Simulation summary

Formula  Space group  Theory  Bulk modulus [GPa]
cubic NbV4Ni  F-43m  DFT-PBEsol  183